Simulation summary

At the DFT-PBE level, NaCl-type CdSe (remark: doubtful) shows a density of electronic states g(E) within roughly 0.4 eV on either side of the Fermi level of 0.158 states/eV per atom.
According to DFT (r2SCAN), PtRh2Co3 (P1) has a density of electronic states g(E) within roughly 0.4 eV on either side of the Fermi level of 0.849 states/eV per atom, a spin polarization ratio near the Fermi energy of -50.42 % and a largest local magnetic moment (spin contribution) of 2.196 μB.
At the DFT-PBE level, a neutral silicon-on-nickel antisite (SiNi) in CoNi₃Si₈ (No. 221) (simulation box of 24 atoms) shows a density of electronic states g(E) within roughly 0.4 eV on either side of the Fermi level of 0.280 states/eV per atom.
At the DFT (r2SCAN) level, substitutional bromine on the selenium site (BrSe) (8-fold site) in Cu₃Se₂ (No. 35) (1-in-12 replacement) shows a density of electronic states g(E) within roughly 0.4 eV on either side of the Fermi level of 0.436 states/eV per atom.
At the rSCAN level, the neutral oxygen interstitial (Oᵢ) in antifluorite Ir₂P (simulation box of 24 atoms) shows a density of electronic states g(E) within roughly 0.4 eV on either side of the Fermi level of 0.353 states/eV per atom.
At the DFT (r2SCAN) level, substitutional lead on the hafnium site (PbHf) in HfZr₃TiN₅ (No. 160) (1-in-4 replacement) shows a density of electronic states g(E) within roughly 0.4 eV on either side of the Fermi level of 0.315 states/eV per atom.
According to DFT-PBEsol, the neutral hydrogen interstitial (Hᵢ) in TiNbB₂ (No. 38) (simulation box of 28 atoms) (remark: doubtful: the average over energy may be far from the value at the Fermi level itself, and can even change the other way) has a density of electronic states g(E) within roughly 0.4 eV on either side of the Fermi level of 0.373 states/eV per atom.
According to DFT-PBE, LaPtSi₃ (No. 42) has a density of electronic states g(E) within roughly 0.4 eV on either side of the Fermi level of 0.309 states/eV per atom.
At the DFT (r2SCAN) level, substitutional gallium on the aluminum site (GaAl) in NbRu₂Al (No. 123) (25% Ga doping) shows a density of electronic states g(E) within roughly 0.4 eV on either side of the Fermi level of 0.277 states/eV per atom.
According to DFT-PBE, PdCoSi4 (P4/mmm) has a density of electronic states g(E) within roughly 0.4 eV on either side of the Fermi level of 0.225 states/eV per atom.
According to DFT-PBE, Pt substituting for Au in LaAu2Si2 (I4/mmm) (1 in 10) has a density of electronic states g(E) within roughly 0.4 eV on either side of the Fermi level of 0.311 states/eV per atom.
According to DFT (LDA), a neutral Ge vacancy (site 3 of 3) in Si2CGe (Pm) (24-atom cell) has a density of electronic states g(E) within roughly 0.4 eV on either side of the Fermi level of 0.169 states/eV per atom.
At the DFT-PBE level, substitutional selenium on the boron site (SeB) in AlB2-type HfB₂ (No. 191) (1-in-16 replacement) shows a density of electronic states g(E) within roughly 0.4 eV on either side of the Fermi level of 0.243 states/eV per atom.
At the DFT (r2SCAN) level, substitutional carbon on the nitrogen site (CN) in CaN₂ (No. 139) (1-in-16 replacement) shows a density of electronic states g(E) within roughly 0.4 eV on either side of the Fermi level of 0.438 states/eV per atom.
At the DFT (r2SCAN) level, substitutional iodine on the tellurium site (ITe) in pyrite-type RhTe₂ (1-in-16 replacement) shows a density of electronic states g(E) within roughly 0.4 eV on either side of the Fermi level of 0.595 states/eV per atom.
At the DFT (LDA) level, substitutional gallium on the germanium site (GaGe) (site 6 of 7) in SnGe₇ (No. 160) (1-in-28 replacement) shows a density of electronic states g(E) within roughly 0.4 eV on either side of the Fermi level of 0.103 states/eV per atom.